Calculated properties

With HSEsol, we obtain for TaNiSi in R-3m a density of states within about 0.2 eV of the Fermi energy of 0.393 states/eV per atom.
With DFT (PBEsol), we obtain for a neutral zirconium-site vacancy in Ra2ZrO4 in I4/mmm (pure-element reservoirs, 35-atom supercell) a defect formation energy of 15.51 eV.
With r2SCAN meta-GGA, we obtain for yttrium incorporated on the hafnium sublattice (3-fold site) in Hf4BiAsP2 in P-6m2 (on 1 of 16 sublattice sites) a cell length a of 3.782 Å, a unit-cell edge length c of 13.07 Å, a ⟨d⟩ from the doped site to its 3 NNs of 2.678 Å and a ΔV_atom/V_atom of 1.427 %.
Calculations on a neutral cobalt-site vacancy in ordered LaCoGe0.5Si0.5 in P4mm (periodic cell with 24 atoms) with PBEsol+DMFT yield a largest long-lived d-shell local moment in the paramagnetic state of 0.413 Bohr magnetons and a largest instantaneous d-electron local moment of 1.449 Bohr magnetons.
Calculations on a (110)-oriented film of Hf4C3N (~11 Å slab cut parallel to the {100} planes of the cubic parent structure) with HSE06 hybrid DFT yield a calculated band gap of 0.00 eV.
Calculations on a neutral In vacancy in Ta3In2Se6 in C2 (33-atom cell, from the pure elements) with r2SCAN meta-GGA yield a defect formation energy of 0.07 eV.
With rev-vdW-DF2, we obtain for the (010) face of YSeO3F in P2_1/m (film 14.0 angstroms in thickness) (remark: doubtful: it includes the strain energy of another functional's geometry) a surface formation energy of 0.51 J m⁻².
With r2SCAN meta-GGA, we obtain for a neutral Zn vacancy (4-fold site) in Zn2HfO4 in Imma (28-atom cell) a largest local spin magnetic moment μ_spin of 0.496 Bohr magnetons.
Calculations on Zr3C2N in C2/m with MS-B86bl yield a density of states within about 0.4 eV of the Fermi energy of 0.181 states/eV per atom.
Calculations on a neutral phosphorus-site vacancy (site 2 of 7) in ordered In0.875Al0.125P0.875As0.125 in Pm (periodic cell with 32 atoms) with MVS (remark: doubtful) yield a total magnetization of the cell of 0.333 Bohr magnetons and a largest local spin magnetic moment μ_spin of 0.060 Bohr magnetons.
Calculations on O substituting for N in rock-salt ZrN in Fm-3m (1 in 27) with SevenNet-l3i5 (machine-learned potential) yield a substitution energy E_sub of -1.44 eV.
With optB88-vdW, we obtain for the (100) face of MgLaSn in P4/nmm (film 18.4 angstroms in thickness) a surface formation energy of 1.08 J m⁻².